Calculated properties

Crystal  Symmetry  System  Method  Remark  Result
monoclinic Zr₃Hf₂N₄  C2/m, No. 12  -  r²SCAN  -  rigidity modulus 120 GPa; Young's modulus of elasticity 306 GPa
orthorhombic Hf(CN₂)₂ (hafnium carbodiimide)  Pbcn, No. 60  -  r²SCAN  -  r2SCAN-BTE κl ∥ a at 300 K 2.76 W/m·K; lattice thermal conductivity along the b axis at 300 K (BTE, r2SCAN) 1.44 W/m·K; κph ∥ c (300 K, BTE, r2SCAN) 1.58 W/m·K; mean free path above which phonons carry half of the heat at 300 K (Boltzmann transport, r²SCAN) 14.7 nm; direction-averaged phonon thermal conductivity of the isotopically pure crystal at 300 K from the Boltzmann transport equation with r2SCAN 1.93 W/m·K; four-phonon contribution to the total scattering rate of heat-carrying phonons at 300 K (BTE, r2SCAN) 36.9 %
monoclinic V₃SnO₉  Cc, No. 9  temperature: 50  HSE  -  4ph share of the total scattering rate of heat-carrying phonons at 50 K (HSE06 phonon BTE) 18.8 %; HSE06 BTE mean free path Λ50 at 50% thermal conductivity accumulation at 50 K 246.8 nm
orthorhombic La₄GeTe₃  Cmmm, No. 65  -  r²SCAN  -  incompressibility 56 GPa
monoclinic La₅Ge₅Si₂  C2/m, No. 12  -  r²SCAN, for the best-conducting or the mean polarisation  above a zero of ε1 at 0.91 eV that is too damped to count  first plasmon energy Ep (best-conducting or mean polarisation) 13.73 eV
hexagonal AlMnSm₃S₇  P6₃, No. 173  -  Boltzmann equation in r²SCAN  without scattering by spins  lattice thermal conductivity anisotropy κ_max/κ_min at 300 K (r2SCAN) 1.49; lowest directional κL at 300 K (r2SCAN) 1.60 W/m·K; average lattice thermal conductivity at 300 K from the Boltzmann transport equation with r2SCAN 1.86 W/m·K
tetragonal AgCo₄Sc₅  P4/mmm, No. 123  -  r²SCAN  metallic, and in good metals electrons carry most of the heat  average sound velocity vm 3.49 km s⁻¹; max. P-wave velocity VP over all directions 5.61 km s⁻¹; speed of the slowest acoustic mode in its slowest direction 3.07 km s⁻¹; acoustic impedance Z (polycrystal) 31.3 MRayl; Cahill minimum thermal conductivity κ_min at 300 K 0.90 W/m·K
orthorhombic Sc₂LaO₄  Cmcm, No. 63  -  r²SCAN  -  formation energy from the elements -3.59 eV/atom